Calculated properties

| Compound | Space group | Theory | Gallium 4s occupation number per atom | DOS-weighted average of E − EF over occupied Ga 4s states [eV] | Gallium 4p occupation number per atom | DOS-weighted average of E − EF over occupied Ga 4p states [eV] | Aluminum 3p occupation number per atom | DOS-weighted average of E − EF over occupied Al 3p states [eV] |
|---|---|---|---|---|---|---|---|---|
| Zr3Ir2CuGa2Al | Amm2, No. 38 | DFT (r2SCAN) | 1.2 | -7.08 | 2.4 | -3.24 | 2.4 | -3.33 |